DFT results

- Si-doped (20-21)[1-210] symmetric tilt GB in hcp Ru, solute concentration at the boundary of 1 atom/0.72 nm²: RPBE (remark: the same calculation in r2SCAN missed its lab check) E_seg at the most favorable segregation site, relative to a substitutional site in bulk Ru (negative if bound) -0.64 eV